Calculated properties

Formula & Symmetry & System & Theory & Minimum optical phonon frequency ω_min at the Γ point (imaginary modes negative) [1/cm] \\
\hline
CH4 & I-43m & at 1 GPa & PET-OMat-S+D3(BJ) (machine-learned potential) & 221.8 \\
CuIn4 & Pm-3m & - & PET-OMat-S (machine-learned potential) & 11.60 \\
Hf2Co & I4/mcm & - & DFT-HSE06 & 73.88 \\
Au3Cu & Pm-3m & +1% biaxial strain parallel to (110) & DFT-HSE06 & 80.30 \\
Ca2CrSbO6 & C2/m & - & PET-OMat-S (machine-learned potential) & 90.10 \\
Ti2NiAg & P4mm & - & DFT-PBEsol & 143.0 \\
Cs3LuBrCl5 & P1 & - & DFT-HSE06 & 16.20 \\
NbS2 & R-3m & -0.5% biaxial strain parallel to (0001) & r²SCAN+D3(BJ) & 225.6 \\